First-principles data

[DD-PBE0 on HSE06 geometries] rutile stannic oxide, defect pair of In substituting for Sn and In substituting for Sn (In(Sn)–In(Sn)), charge +1, spin 3/2, about C1 symmetry, nucleus: Sn with 6 O at 2.01 to 2.17 Å, 3.79 Å from the atom with the most spin (remark: a lower, rearranged state exists; a state with opposed spins is lower; the ground state is unsure; the isotropic part lacks core polarization): ¹¹⁹Sn isotropic hyperfine parameter = 37.4 MHz, ¹¹⁹Sn dipolar hyperfine coupling T (A∥ = a_iso + 2T) = 1.82 MHz
[PBEsol on HSE06 geometries] monoclinic hafnium dioxide (space group P2_1/c, No. 14), defect pair of Sn substituting for Hf and Si substituting for Hf (Sn(Hf)–Si(Hf)), charge -1, spin 1/2, about C1 symmetry, nucleus: Sn with 6 O at 2.05 to 2.44 Å, part of the defect and with the most spin (remark: this charge is never the stable one; the isotropic part lacks core polarization): ¹¹⁹Sn isotropic hyperfine parameter = -19969 MHz, ¹¹⁹Sn dipolar hyperfine coupling T (A∥ = a_iso + 2T) = -92.9 MHz